{"compound": "bare TiN(100)", "system": "intact adsorbed N2, coverage 0.86 per nm²", "method": "r2SCAN on r2SCAN+rVV10 geometries", "work function Φ of the adsorbate/substrate system [eV]": 2.94}
{"compound": "the reactant complex of the gas-phase oxidative addition Ru(dmbd)(CO)2 + H2O → RuH(dmbd)(OH)(CO)2", "system": "singlet; dmbd: 2,3-dimethylbutadiene", "method": "PW6B95-D3(BJ)//ωB97X-D3(BJ)", "remark": "not checked against measurements", "H(298 K) − ΣH(free reactants, 298 K) [kJ/mol]": -48.6}
{"compound": "NH2/NH-terminated amorphous Si3N4 (4.3 NH2/nm², 4.3 NH/nm²)", "system": "reaction N-H* + Ru(chd)(CO)3 → N-Ru(CO)3(chd·H)* (Ru(chd)(CO)3 = tricarbonyl(1,3-cyclohexadiene)ruthenium), 10 Pa gas pressure, 1.16 nm² cell", "method": "transition-state theory on optB88-vdW//r2SCAN+rVV10", "remark": "r2SCAN+rVV10 missed its lab check on sticking probabilities; a lower path may exist; its edge-sharing tetrahedra may be unusually reactive; one patch of a glass that a learned potential made; the slab has a lower form; with estimated vibrations", "log10 of the surface reaction rate constant relative to the adsorbed state, k in s⁻¹, T = 250 °C": -8.2}
{"compound": "orthorhombic iridium silicide IrSi", "space_group": "Pnma", "system": "substrate-free layer, 0.63 nm thick, parallel to the (001) plane, 8 atomic planes, both surfaces ending in Si 0.89 Å above the adjacent Ir plane as cut, current in the [010] direction at 300 K, from atomic-sphere projections", "method": "r²SCAN", "ballistic conductance projected onto layer 1 from the top (Si), normalised to the total [%]": 6.2, "ballistic conductance projected onto layer 2 from the top (Ir), normalised to the total [%]": 18.8, "ballistic conductance projected onto layer 3 from the top (Ir), normalised to the total [%]": 21.5, "ballistic conductance projected onto layer 4 from the top (Si), normalised to the total [%]": 3.4}
{"compound": "(110) face of germanium capped with chlorine atoms", "system": "neutral C atom on Ge's site, cell cross-section 1.36 nm² parallel to the surface", "method": "r2SCAN+rVV10", "remark": "this method missed its lab check; includes the strain of a crowded layer", "surface segregation energy referenced to layer 6, negative if favored [eV]": -0.63, "6th-to-2nd-layer segregation energy, negative when segregation is favoured [eV]": -0.68, "segregation energy from the sixth atomic layer to the third atomic layer, negative if favourable [eV]": -0.22, "segregation energy from the sixth to the fourth atomic layer, negative if favourable [eV]": -0.10}
{"compound": "polar orthorhombic (Pca21) Hf0.5Zr0.5O2 with Y on 3.12% of the cation sites and H on 1.56% of the anion sites", "system": "stress-free, one quasi-random Zr16Hf15YO63H cell, single domain, axis 1 the long one and 3 along the polarization as counted from fluorite", "method": "GGA-PBEsol", "remark": "not checked against measurements", "d33 [pm/V]": -2.3, "d31 [pm/V]": -2.2, "d32 [pm/V]": -2.5, "d15 [pm/V]": -2.6, "d24 [pm/V]": 8.4, "effective d33,f of a film clamped by its substrate, along c [pm/V]": -3.80}
{"compound": "amorphous In-Ga-Zn oxide (In:Ga:Zn = 3:1:2)", "system": "O atom (neighbours In at 2.09 Å (which has 5 O), In at 2.16 Å (6 O), In at 2.19 Å (6 O); 3.59 Å from the defect) at an O vacancy (charge +2; the missing O was bonded to 2 In and 1 Ga; nearest metals Ga at 2.4 Å, In at 2.6 Å, Ga at 3.2 Å, In at 3.3 Å and Zn at 3.4 Å)", "method": "r2SCAN with a full core hole", "remark": "such values missed their lab check; a learned potential made the glass", "O K-edge XAS onset shift vs. the same atom in the defect-free structure [eV]": 0.26, "O K-edge absorption centroid shift relative to the same atom without the defect [eV]": 0.02}
{"compound": "bare Si(001)-2×1 slab with Ge substituted for all Si in the three topmost layers", "system": "reaction Ge2H6(g) → GeH3* + GeH3* (dissociative adsorption; the two halves go to facing atoms of two dimer rows) at whichever two nearby dimer atoms give the lowest path (bare Ge and bare Ge), cell cross-section 2.36 nm² parallel to the surface", "method": "transition-state theory on rev-vdW-DF2//r2SCAN+rVV10", "remark": "r2SCAN+rVV10 missed its lab check on barriers", "log rate (base 10, s⁻¹ per free site) with the gas at 1 Torr as the initial state, at 400 °C": -0.5, "log rate (base 10, s⁻¹ per free site) with the gas at 1 Torr as the initial state, at 600 °C": 0.0, "log rate (base 10, s⁻¹ per free site) with the gas at 1 Torr as the initial state, at 800 °C": 0.4, "log rate (base 10, s⁻¹ per free site) with the gas at 1 Torr as the initial state, at 1000 °C": 0.6, "log10 of the rate constant in s⁻¹ from the adsorbed state at 400 °C": 6.7, "log10 of the rate constant in s⁻¹ from the adsorbed state at 600 °C": 7.9}
{"compound": "CrI2⁺ (rearranged) + I + 2e⁻ channel in the electron ionization of gas-phase CrI3", "method": "ωB97M-V//ωB97X-D3(BJ)", "remark": "not checked against measurements; unsure, as CCSD(T) disagrees; includes a large, rough spin-orbit shift", "thermodynamic threshold (T = 0 K) [eV]": 10.22}
{"compound": "Ge (Fd-3m) with P on 0.463% of the Ge sites (2.0×10²⁰ cm⁻³)", "system": "periodic array of neutral dopants, at the undoped r2SCAN lattice, no spin-orbit coupling, conduction band edge taken at L", "method": "TASK on r2SCAN geometries", "remark": "not checked against measurements", "rigid-band Fermi level above the CBM of the pristine host at the same electron density [eV]": 0.199, "density of states at the Fermi energy for a rigid-band model of the pristine host with equal electron density [per eV per cm³]": 1.6e+21}
{"compound": "amorphous oxide of In and Ga in the atomic ratio 3:1", "system": "Ga atom (bonded to 4 O; 3.39 Å from the defect) at an O vacancy holding one H (charge -1; as H on metal; the missing O was bonded to 2 In and 1 Ga; nearest metals In at 2.0 Å, In at 2.0 Å, In at 3.4 Å, In at 3.4 Å and In at 3.5 Å)", "method": "HSE06 on r2SCAN geometries", "remark": "such values missed their lab check; a learned potential made the glass; metals trap two of the electrons, and in HSE06 such forms are almost never as stable as charge +1; the sign means little, as η is near 1", "⁷¹Ga quadrupolar coupling constant C_Q [MHz]": -10.0}
{"compound": "Si(100)-(2×1), with one H on each dimer atom", "system": "reaction Si-H* + TaCl5 → Si-TaCl4* + HCl (ligand exchange on a hydrogen-ended surface), 1.18 nm² cell", "method": "transition-state theory on HSE06-D3(BJ)//r2SCAN+rVV10 with a ωB97M-V cluster correction", "remark": "not checked against measurements", "log10 of the rate constant (s⁻¹) for reaction from the adsorbed state at 300 °C": 0.8, "log10 of the rate constant (s⁻¹) for reaction from the adsorbed state at 400 °C": 2.6}
{"compound": "antipolar orthorhombic (Pbca) ZrO2 with Sr on 3.12% of the cation sites and compensating vacancies on 1.56% of the O sites", "system": "clamped to the polar phase's (001) plane at -3% biaxial strain, in its own lowest orientation, one quasi-random Zr31SrO63 cell", "method": "r²SCAN", "remark": "not checked against measurements", "min(apc, bpc, cpc) [Å]": 4.925, "intermediate pseudocubic lattice parameter [Å]": 5.138, "maximum pseudocubic lattice parameter [Å]": 5.331}
{"compound": "gaseous Ge(SH)", "system": "name: (sulfanyl)germanium", "method": "binary-encounter-Bethe (BEB) theory on Hartree-Fock orbitals with an ωB97M-V threshold", "remark": "not checked against measurements", "σ_ion (total, electron impact, 50 eV) [Å²]": 8.37, "σ_ion (total, electron impact, 70 eV) [Å²]": 8.15, "σ_ion (total, electron impact, 100 eV) [Å²]": 7.40, "σ_ion (total, electron impact, 200 eV) [Å²]": 5.32, "σ_ion (total, electron impact, 500 eV) [Å²]": 2.89, "σ_ion (total, electron impact, 1000 eV) [Å²]": 1.70}
{"compound": "loss of one O atom from adsorbed POF3 to the Rh(111) surface, leaving PF3* and O*", "method": "harmonic transition-state theory on RPBE//rev-vdW-DF2", "remark": "the reactant is unbound in this method, so this means little", "log10 kf(200 °C) in s⁻¹": 12.1, "log10 kf(300 °C) in s⁻¹": 12.3, "log10 kf(400 °C) in s⁻¹": 12.4}
{"compound": "the aqueous cleavage of the Si-O bond of Si(OH)3-OH by HF2⁻ with NH4⁺", "system": "3 further explicit waters, etchant at 1 mol/L, its parts already together, associative path", "method": "ωB97M-V/C-PCM//B3LYP-D4", "remark": "this method missed its lab check; in ωB97M-V/SMD it lies below a neighboring minimum, so is no barrier from that side", "G_rel of the 2nd TS (H transfer, 25 °C, reference: reactants at infinite separation) [kJ/mol]": 38.6}